1. α-Al2O3 (space group R-3c), Ca_Al–Zn_Al complex, charge -1, spin 1/2, about C1 symmetry, nucleus: Al with 6 O at 1.85 to 1.98 Å, 1.85 Å from the atom with the most spin: HSE06 (remark: the isotropic part lacks core polarization) principal ²⁷Al hyperfine coupling of smallest magnitude -12.5 MHz, principal ²⁷Al hyperfine coupling of second-largest magnitude -14.5 MHz, largest-magnitude principal value of the ²⁷Al hyperfine tensor -15.2 MHz